r2SCAN predicts that TiFeB (space group P-62m) has a formation energy from the elements of -0.59 eV atom⁻¹. rev-vdW-DF2 predicts that In4Ta4MoSe10 (space group R3m, no. 160) has a cell volume per atom of 23.3 Å³/atom. strained cells' stresses (r2SCAN) gives Ag3Cu3Ta2Te8 (space group R3m, no. 160) (temperature: 600, bands: hse06, carriers: electrons, doping: 19) a longitudinal modulus used as AMSET input of 46 GPa. PBE0 predicts that FeAlBP3O12 (space group P-3, no. 147) has a theoretical bandgap of 4.99 eV. r2SCAN+rVV10 gives the (0001) surface of TeS2 (space group R-3m) an ionization potential (IP) of 6.15 eV. r2SCAN predicts that Sr3C6F5 (space group P-6m2, no. 187) has a magnetization M of 0.00 μ_B/atom. HSE06 gives matlockite-type BiOI a theoretical bandgap of 2.33 eV. When it is measured, the band gap is 1.74 eV (matlockite, indirect). RPBE against the same structure relaxed again gives rock-salt ZrN (space group Fm-3m) (compare: structure) a ΔE (RPBE) relative to the lower-lying structure in the trial report of 5 meV atom⁻¹. r2SCAN gives PdAg3H (space group P4/mmm, no. 123) a spin polarization P of the electric current (P < 0 for minority spin) of 0.00 %, a smallest principal plasma frequency of 4.28 eV, a largest principal value of the plasma frequency tensor of 6.03 eV, a ρ_0λ of 18.0 10⁻¹⁶ Ω m², a product of bulk resistivity and mean free path along the most favourable axis of 15.1 10⁻¹⁶ Ω m² and a resistivity–mean free path product along the least favorable axis of 29.2 10⁻¹⁶ Ω m². r2SCAN gives BaGa2Si4 (space group Fddd, no. 70) a bulk modulus B of 67 GPa. r2SCAN gives Al5RhTe3O18 (space group Cmm2) a shear modulus of elasticity of 135 GPa and a Young's modulus of 338 GPa. r2SCAN gives BaZn(BO3)F (space group P-6) a formation energy from the elements of -2.81 eV atom⁻¹.